DFT results

hybrid DFT (HSE06) predicts that Al-doped tetragonal ZrO₂ (P42/nmc, 12.5% cation substitution, 3.12% of O sites vacant for charge compensation) with dopants sequentially filling adjacent cation planes perpendicular to the b axis of the polar phase (stress-free, Zr28Al4O62 cell) (remark: not checked against measurements) has a shortest edge of the pseudocubic cell of 5.023 Å, a middle edge of the pseudocubic cell of 5.068 Å and a longest edge of the pseudocubic cell of 5.139 Å.
RPBE ΔSCF on r2SCAN+rVV10 geometries predicts that an N atom (bonded to 2 H and N) of gaseous 1,1-dimethylhydrazine (Me2NNH2) (isolated molecule) has a core-level N 1s binding energy (from the vacuum level, calibrated to one measured line) of 405.46 eV and a core-level N 1s binding-energy shift (relative to N bonded to 3 H in gaseous NH3) of -0.06 eV.
scalar-relativistic r2SCAN gives the Ba–Bi pair (neutral atoms, isolated) (lowest electronic state found, positive if the Bi end is positive) a dipole moment (0.4 Å apart) of 0.81 D, a dipole moment (0.45 Å apart) of 1.43 D, a dipole moment (0.5 Å apart) of 0.53 D, a dipole moment (0.6 Å apart) of -0.26 D, a dipole moment (0.7 Å apart) of 0.53 D and a dipole moment (0.8 Å apart) of 0.63 D.
DFT (r2SCAN) gives a Zn atom (bonded to 4 O at 1.94 to 2.03 Å) (the lower in coupling of 2 such) in amorphous In-Zn-O with In:Zn = 1:3 (defect-free, quenched sample 1) (remark: such values missed their lab check; a learned potential made the glass) a quadrupole coupling C_Q of ⁶⁷Zn of -15.4 MHz and a field-gradient asymmetry η of 0.50.
DFT (LDA) gives zincblende GaN with 33.3% Lu cation substitution (stress-free, one quasi-random Ga32Lu16N48 cell) (remark: not checked against measurements) a lattice constant a of 4.647 Å.
ωB97M-V//ωB97X-D3(BJ) predicts that the gas-phase ion-pair formation e⁻ + MgCpH → MgCp⁺ + H⁻ + e⁻ (remark: not checked against measurements) has a thermochemical threshold energy at 0 K of 8.82 eV.
HSE06 on r2SCAN geometries predicts that an O atom (bonded to 2 In and 1 Ga; 3.00 Å from the defect) at an O vacancy (charge 0; the missing O was bonded to 1 In and 2 Ga; nearest metals Ga at 1.5 Å, In at 1.7 Å, Ga at 2.9 Å, In at 3.0 Å and Zn at 3.2 Å) in amorphous In-Ga-Zn-O (In:Ga:Zn = 4:2:3) (remark: such values missed their lab check; a learned potential made the glass) has a quadrupole coupling C_Q of ¹⁷O of 5.46 MHz.
harmonic transition-state theory on RPBE//rev-vdW-DF2 gives the reaction CH3C(CH3)NC* → CH3C(CH2)NC* + H* on Ni/Si-terminated NiSi(111) (remark: the surface itself rearranges) a log10 of the backward rate constant in s⁻¹ (300 °C, per site at unit coverages) of -0.2.
r2SCAN on r2SCAN+rVV10 geometries predicts that a B atom (in B2H6; bonded to 3 H, and to O of the surface) of reacted B2H6 (rearranged) on clean (1̄11) face of ZrO₂ in the monoclinic phase (coverage 0.75 per nm²) (remark: other products may be lower) has a Bader charge of B (ground state) of 1.96 e, a Bader charge of B (with the core hole, counting its charge) of 0.70 e and an adsorbate's gain of Bader electrons with the core hole (which overstates the charge transfer) of 0.52.
ωB97M-V//ωB97X-D3(BJ) gives the gas-phase dissociation MoO2Cl2(py)⁻ → MoO2Cl2⁻ + pyridine (py: pyridine) (remark: not checked against measurements) a dissociation energy at 0 K of 0.31 eV.
r2SCAN+rVV10 predicts that single Zn atom on freestanding pristine monolayer 1T-TiS₂ (at the transition state for passing through) (remark: the spin state depends on the k-mesh) has a Hirshfeld moment of Zn of 0.01 μB and a net spin moment of 1.84 μB.
RPBE ΔSCF on r2SCAN+rVV10 geometries predicts that a C atom (bonded to 2 H and 2 C) of intact adsorbed EtCOOH on clean Mo(110) (coverage 0.89 per nm²) (remark: its lab check passed, but had no case like this) has a core-level C 1s binding energy (from the Fermi level, calibrated to one measured line) of 285.27 eV.
a collision-limit estimate on PBE0-D3(BJ) gives the gas-phase reaction ZrCl3(NHtBu) → ZrCl3 + NHtBu (remark: not checked against measurements) a log10 of an upper bound on the high-pressure rate constant in s⁻¹ (200 °C) of -24.1, a log10 of an upper bound on the high-pressure rate constant in s⁻¹ (300 °C) of -16.4 and a log10 of an upper bound on the high-pressure rate constant in s⁻¹ (400 °C) of -11.0.
HSE06 ΔSCF on r2SCAN+rVV10 geometries predicts that a surface Si atom (bonded to 3 N, and to F of the adsorbate; 1.8 Å below the adsorbate-free surface's top heavy atom) beside reacted hexafluorobutadiene (split into C4F5 (on N) and F (on Si)) on a-Si₃N₄ with 4.3 NH₂/nm² and 4.3 NH/nm² (coverage 0.86 per nm²) (remark: its lab check passed, but had no case like this; one small patch, and a learned potential made the glass; the surface is metastable, as it has a lower form; other products may be lower) has a core-level Si 2p3/2 binding energy (from the vacuum level of the adsorbate-free surface, calibrated to one measured line) of 105.89 eV and a core-level Si 2p3/2 binding-energy shift (relative to the substrate's own line) of 0.62 eV.
r2SCAN+rVV10 gives Ta_4/h-BN monolayer (lowest flat-lying form) a shortest Ta-Ta distance within the cluster of 2.44 Å, a shortest distance to a surface N atom of 2.23 Å, a net Bader charge on the cluster of 1.27 e, a net Hirshfeld spin moment on the cluster of 2.0 μB and an adhesion energy against the free cluster frozen in this shape (positive if bound) of 3.53 eV.
ωB97M-V//r2SCAN+rVV10 with a CCSD(T) cluster correction predicts that the reaction O-Zr(NMe2)3* + NH3 → O-Zr(NH2)(NMe2)2* + HNMe2 (co-reactant's ligand exchange; following O-H* + Zr(NMe2)4 → O-Zr(NMe2)3* + HNMe2; the grafted Zr is bonded to one O and one OH of the surface) on hydroxylated α-cristobalite SiO₂(101) with 4.9 single silanols per nm² (1.63 nm² cell) (remark: r2SCAN+rVV10 missed its lab check on barriers; a barrierless path may exist; a lower path may exist) has an activation barrier (from the adsorbed state) of 1.21 eV and a transition-state energy (relative to the separated reactants) of 0.42 eV.